compound & space group & method & result \\
\hline
rhombohedral LiNbN$_{2}$ & R$\bar{3}$m & r2SCAN meta-GGA & net magnetic moment 0.0 μB/atom \\
orthorhombic Cd$_{5}$SeS$_{4}$ & Cmc2$_{1}$ & derived from a search for surface states (r2SCAN) & share of the crystal's semilocal gap that the face keeps 100 % \\